| compound | functional | reaction entropy at 298 K and 1 bar [J/(mol K)] | zero-point contribution to the reaction enthalpy [kJ/mol] |
|---|---|---|---|
| GeCl4 + (CH3)3CNH2 → GeCl3NHC(CH3)3 + HCl (gas-phase protonolysis) | ωB97X-D3(BJ) | -13.7 | -11.4 |
| W(NH2)Cl4 + NH3 → W(NH2)2Cl3 + HCl (gas-phase protonolysis) | ωB97X-D3(BJ) | -9.7 | -6.2 |
| the gas-phase protolysis RhH2Cl + H2 → RhH3 + HCl | ωB97X-D3(BJ) | 9.8 | 4.5 |
| SiClI3 + HI → SiI4 + HCl (gas-phase protonolysis) | ωB97X-D3(BJ) | -16.5 | 1.6 |